Simulation summary

Ti2CoAs (P21/m); r2SCAN meta-GGA; net spin moment: 0.00 μB per atom
Lu2Au (Pnma); r2SCAN meta-GGA; real part ε1 of the complex permittivity for 633 nm light: 0.07; absorptive part ε2 of the complex permittivity for 633 nm light: 20
Cs3Sm(PO4)2 (P-3m1); r2SCAN meta-GGA; electron eff. mass (ab plane): 0.68 m_e; conduction-band effective mass along c: 0.66 m_e
Sr2Au3Zn6 (P-62m); r2SCAN meta-GGA; resistivity–mean free path product along the worst axis: 19.1 ×10⁻¹⁶ Ω m²
Y6Mg5Zn (Cmmm); r2SCAN meta-GGA; electric field gradient Vzz at Zn: 0.28 ×10²¹ V/m²; zinc electric field gradient (EFG) asymmetry parameter: 0.08; absolute value of the nuclear quadrupole coupling constant of zinc: 0.831 MHz; highest-frequency Zn NQR line: 0.249 MHz
AgHP2O6 (C2/c); r²SCAN+rVV10; formation energy per atom: -1.80 eV per atom
Ga2Te2Se (Cc); r²SCAN+rVV10; formation energy per atom: -0.46 eV per atom
Cr2Ni6Pt (C2/m); r2SCAN meta-GGA; d(log moment)/d(log volume): 2.24; B: 197 GPa
CaGd2O4 (Cmcm); r2SCAN meta-GGA; formation energy per atom: -3.49 eV per atom
KLiPbSe2 (C2/m); r²SCAN+rVV10; in-plane conduction-band effective mass: 0.25 m_e; electron density-of-states effective mass: 0.34 m_e; Nc at room temperature: 4.9e+18 cm⁻³; E_CB2 − E_CB1: 1.05 eV; hole effective mass: 2.0 m_e; in-plane hole effective mass: 2.4 m_e
InPSeS3 (P1); r²SCAN+rVV10; splitting of the top two valence bands: 0.57 eV
BaAg2Sn2 (I4/mmm); r2SCAN meta-GGA; wavelength at the reflectance minimum: 430 nm; reflectivity at the dip: 37 %
Y5MgZn4 (P4/mmm); r2SCAN meta-GGA; stiffness matrix element C11: 91.2 GPa; stiffness matrix element C12: 42.0 GPa; stiffness matrix element C13: 46.9 GPa; stiffness matrix element C33: 75.2 GPa; stiffness matrix element C44: 49.5 GPa; stiffness matrix element C66: 41.0 GPa
Mn2Fe4GeSi (P-4m2); r2SCAN meta-GGA; reflectivity (450 nm): 50 %; reflectivity (550 nm): 52 %; reflectivity (633 nm): 53 %; reflectivity (650 nm): 53 %
Pt13B2 (P-1); r2SCAN meta-GGA; DOS(EF): 0.57 per eV per atom
La2ZnIn (P4/mmm); r2SCAN meta-GGA; bulk modulus B: 49 GPa
CrB2O4 (C2/c); r²SCAN+U; effective mass of electrons: 1.80 m_e
KTl2TaSe4 (I-42m); r²SCAN+rVV10; splitting of the top two valence bands: 0.26 eV
MgIn15Sn4 (P4/mmm); r2SCAN meta-GGA; shortest In–In bond length: 3.17 Å; dNN(Mg–In): 3.17 Å; dNN(In–Sn): 3.18 Å
Sc3MnC3 (Cmcm); r2SCAN meta-GGA; maximum integrated spin magnetization within an atomic sphere: 1.08 μB
C20H24As2Cl2O4S4 (P-1); r²SCAN+rVV10; chlorine 3p occupation number per atom: 5.4; chlorine 3p band centre (filled states only, valence band top at zero): -3.13 eV
VW2Mo2 (C2/m); r2SCAN meta-GGA; interband part of Im ε(ω) at a photon energy of 0.5 eV: 42; interband part of Im ε(ω) at a photon energy of 0.75 eV: 35; interband part of Im ε(ω) at a photon energy of 1 eV: 41; interband part of Im ε(ω) at a photon energy of 1.25 eV: 36; interband part of Im ε(ω) at a photon energy of 1.5 eV: 33; interband part of Im ε(ω) at a photon energy of 2 eV: 25
CsLiNpSe3 (Cmcm); r²SCAN+rVV10; effective mass of electrons: 4.10 m_e
Y2Ru2Ge (C2/c); r2SCAN meta-GGA; stiffness matrix element C11: 180 GPa; stiffness matrix element C12: 87.5 GPa; stiffness matrix element C13: 106 GPa; stiffness matrix element C22: 150 GPa; stiffness matrix element C23: 84.4 GPa; stiffness matrix element C33: 168 GPa